cleavage of the Si-N bond in Si(OH)$_3$-NHSiH$_3$ (a Si3N4 model cluster) by aqueous F⁻, 6 further explicit waters, etchant at 1 mol/L, associative path by ωB97M-V/SMD//B3LYP-D4 (remark: this method missed its lab check) => electronic energy ΔE of the prereaction complex referenced to the free reactants -63.9 kJ/mol, ΔE‡_el (separated reactants → TS1, Si-F bond formation) -41.9 kJ/mol, electronic energy of adduct IM1 with respect to the separated reactants -52.0 kJ/mol, electronic energy of the second saddle point (H transfer) relative to the separated-reactant asymptote -16.5 kJ/mol, E$_{el}$(INT2, adduct) − E$_{el}$(separated reactants) -32.0 kJ/mol, third-step (H transfer) transition-state electronic energy relative to the reactants at infinite separation -28.8 kJ/mol
the aqueous cleavage of the Si-Si bond of Si(SiH3)F2-SiH3 (a cluster model of silicon) by OH⁻, 4 further explicit waters, etchant at 1 mol/L, associative path by ωB97M-V/SMD//B3LYP-D4 (remark: this method missed its lab check) => electronic energy ΔE of the prereaction complex referenced to the free reactants -40.9 kJ/mol, electronic energy of the first saddle point (Si–O bond making with 2 H transfers) relative to the separated-reactant asymptote -26.9 kJ/mol, adduct-intermediate electronic energy measured from the reactants at infinite separation -129.8 kJ/mol, electronic energy of the second transition state relative to the separated reactants, Si-Si breaks and H transfer -77.8 kJ/mol, ΔE$_{elec}$ of the product complex vs. separated reactants -238.3 kJ/mol
the aqueous oxidation of the Ge-H bond of GeH3-H by H2SO5, 3 further explicit waters, etchant at 1 mol/L, its parts already together, one-step oxidation by ωB97M-V/SMD//B3LYP-D4 (remark: this method missed its lab check) => electronic energy ΔE of the prereaction complex referenced to the free reactants -14.7 kJ/mol, ΔE$_{elec}$ of the product complex vs. separated reactants -420.1 kJ/mol
the aqueous cleavage of the Ge-H bond of GeH2(SiH3)-H (a cluster model of SiGe) by water (helped by H3PO4), 3 further explicit waters, etchant at 1 mol/L, direct path with no adduct by ωB97M-V/SMD//B3LYP-D4 (remark: this method missed its lab check) => electronic energy ΔE of the prereaction complex referenced to the free reactants -24.2 kJ/mol, TS ΔE$_{el}$ vs. isolated reactants (Ge-O forming, Ge-H breaking, 2 H transfers) 103.6 kJ/mol, ΔE$_{elec}$ of the product complex vs. separated reactants -0.9 kJ/mol
H$_2$SO$_4$-assisted Si(OH)$_3$-NH$_2$ + H2O reaction (aqueous Si–N cleavage, silicon nitride cluster model), 3 further explicit waters, etchant at 1 mol/L, its parts already together, associative path by ωB97M-V/SMD//B3LYP-D4 (remark: this method missed its lab check) => electronic energy ΔE of the prereaction complex referenced to the free reactants -88.0 kJ/mol
the aqueous cleavage of the Si-Ge bond of Si(OH)3-GeH3 (a cluster model of SiGe) by OH⁻ with N(CH3)4⁺, 3 further explicit waters, etchant at 1 mol/L, its parts already together, associative path by ωB97M-V/SMD//B3LYP-D4 (remark: this method missed its lab check) => electronic energy ΔE of the prereaction complex referenced to the free reactants -91.8 kJ/mol, ΔE‡_el (separated reactants → TS1, Si-O bond formation) -46.9 kJ/mol, electronic energy of adduct IM1 with respect to the separated reactants -83.0 kJ/mol, electronic energy of TS2 (Si-Ge bond cleavage) relative to the separated reactants -79.5 kJ/mol, relative electronic energy of the second intermediate (bond cleaved, new group at the center, separated reactants set to zero) -123.3 kJ/mol, third-step (H transfer) transition-state electronic energy relative to the reactants at infinite separation -88.2 kJ/mol
the aqueous cleavage of the Si-C bond of Si(OSiH3)(OH)2-CH3 (a cluster model of a low-k organosilicate) by water (helped by NH3), 3 further explicit waters, etchant at 1 mol/L, associative path by ωB97M-V/SMD//B3LYP-D4 (remark: this method missed its lab check) => electronic energy ΔE of the prereaction complex referenced to the free reactants -43.7 kJ/mol, electronic energy ΔE of transition state 1 (hydrogen transfer and Si–O bond formation) referenced to the free reactants 4.7 kJ/mol, adduct-intermediate electronic energy measured from the reactants at infinite separation -16.5 kJ/mol, electronic energy of TS2 (Si-C bond cleavage and H transfer) relative to the separated reactants 96.9 kJ/mol, ΔE$_{elec}$ of the product complex vs. separated reactants -125.3 kJ/mol
F⁻-mediated splitting of WO$_2$(OH)-OWO$_2$OH (WO$_3$ model cluster) at its W–O bond under aqueous conditions, 3 further explicit waters, etchant at 1 mol/L, a path on which the metal first binds the new group by ωB97M-V/SMD//B3LYP-D4 (remark: this method missed its lab check; includes the metal's uptake of water; the metal may hold too few waters; forms with a further bridge, which can be much lower, were left out) => electronic energy ΔE of the prereaction complex referenced to the free reactants -134.2 kJ/mol, ΔE‡_el (separated reactants → TS1, W-F bond formation) -128.2 kJ/mol, ΔE$_{elec}$ (separated reactants → INT, bond intact, new metal-bound group other than H2O) -169.4 kJ/mol